DFT results

## (20-1)-oriented monoclinic iron digermanide surface [C2/m, monoclinic], Ge-terminated, with Ge and Fe beneath
r2SCAN results
direction-averaged surface stress (tensile positive): 1.1 N/m

## (010)-oriented monoclinic CaBaSiS4 surface [P21/m, monoclinic], terminated by half a layer of S, with BaCaSiS2 beneath
r2SCAN+rVV10 results
direction-averaged surface stress (tensile positive): 0.1 N/m

## V3Co [Pm-3n], (110) surface, ending in half a plane of V over V and Co
r2SCAN results
direction-averaged surface stress (tensile positive): 2.2 N/m

## (110)-oriented monoclinic molybdenum tetraphosphide surface [C2/c, monoclinic], terminated by half a layer of P, with P beneath
r2SCAN results
direction-averaged surface stress (tensile positive): 1.6 N/m

## (001)-oriented monoclinic AlPt6Y2 surface [C2/m, monoclinic], terminated by 3 Pt, with Y beneath
r2SCAN results
direction-averaged surface stress (tensile positive): 1.0 N/m

## (10-12)-oriented trigonal copper(I) phosphate surface [P-3m1, trigonal], terminated by 2 Cu (out of Cu2O2), with O, 2 O (out of Cu2O2) and Cu beneath
r2SCAN results
direction-averaged surface stress (tensile positive): 0.7 N/m

## Pt2ZrIn [Fm-3m], (100) surface, ending in half a plane of Pt over ZrIn
r2SCAN results
direction-averaged surface stress (tensile positive): 2.1 N/m

## (001)-oriented monoclinic C9H7AgBF4N7 surface [P21/m, monoclinic], terminated by 2 F, with B beneath
r2SCAN+rVV10 results
direction-averaged surface stress (tensile positive): 0.0 N/m

## TlH2PO4 [P21/c], (001) surface, ending in O over H, O and Tl
r2SCAN results
direction-averaged surface stress (tensile positive): 0.3 N/m

## (001)-oriented tetragonal SnIn2ZnAs4 surface [I-42m, tetragonal], terminated by half a layer of In, with 2 As beneath
r2SCAN+rVV10 results
direction-averaged surface stress (tensile positive): 0.5 N/m

## (131)-oriented tetragonal Sn13Ni4Ca7 surface [P4/m, tetragonal], Ni-terminated, with Ni and Sn beneath
r2SCAN results
direction-averaged surface stress (tensile positive): 0.7 N/m

## (111)-oriented B2 iron rhodium surface, terminated by half a layer of Fe, with Rh beneath
r2SCAN results
direction-averaged surface stress (tensile positive): 1.3 N/m

## tolovkite (IrSbS), (110) surface plane, S-terminated, with Ir beneath
r2SCAN results
direction-averaged surface stress (tensile positive): 0.6 N/m

## (001)-oriented stannite-type SnHgCu2Se4 surface, terminated by half a layer of Cu, with 2 Se beneath
r2SCAN results
direction-averaged surface stress (tensile positive): 0.1 N/m

## (10-10)-oriented hexagonal Zn3IrSc3Ge2 surface [P-62m, hexagonal], Sc-terminated, with Ge beneath
r2SCAN results
direction-averaged surface stress (tensile positive): 0.7 N/m

## (112)-oriented tetragonal Sn2Au2Sr surface [P4/nmm, tetragonal], AuSn-terminated, with Sr2Au2Sn2 beneath
r2SCAN results
direction-averaged surface stress (tensile positive): 0.4 N/m

## (10-10)-oriented hexagonal FeSc6Te2 surface [P-62m, hexagonal], Sc-terminated, with Te beneath
r2SCAN results
direction-averaged surface stress (tensile positive): 0.2 N/m

## (110)-oriented monoclinic GaCo5 surface [C2/m, monoclinic], terminated by half a layer of Ga, with Co beneath
r2SCAN results
direction-averaged surface stress (tensile positive): 2.4 N/m

## tetragonal spinel LiZnNbO4 [P4322], (110) surface, ending in half a plane of Zn over Li2O2
r2SCAN results
direction-averaged surface stress (tensile positive): 0.4 N/m

## (010)-oriented orthorhombic SnTi3C surface [Cmcm, orthorhombic], Sn-terminated, with 2 Ti beneath
r2SCAN results
direction-averaged surface stress (tensile positive): 2.9 N/m

## (001)-oriented monoclinic SnZnCu2Te2Se2 surface [C2, monoclinic], terminated by half a layer of Zn, with Te beneath
r2SCAN+rVV10 results
direction-averaged surface stress (tensile positive): 0.1 N/m

## (110)-oriented monoclinic Pt3Ba2O8 surface [C2/m, monoclinic], O-terminated, with O and Ba beneath
r2SCAN results
direction-averaged surface stress (tensile positive): 1.5 N/m

## (01-11)-oriented trigonal strontium digermanide surface, Ge-terminated, with Sr beneath
r2SCAN results
direction-averaged surface stress (tensile positive): 1.4 N/m

## (210)-oriented rock-salt strontium telluride surface [Fm-3m, cubic], SrTe-terminated, with SrTe beneath
r2SCAN+rVV10 results
direction-averaged surface stress (tensile positive): 0.4 N/m